First-principles data

SrPd$_2$In (space group Pmmn) / SevenNet-l3i5 (machine-learned potential) / wavenumber of the lowest-lying optical phonon at the Brillouin zone centre (negative if imaginary) 49.78 cm-1
CuIn4ScO8 (space group F-43m) / MACE-MPA-0 (machine-learned potential) / wavenumber of the lowest-lying optical phonon at the Brillouin zone centre (negative if imaginary) 68.64 cm-1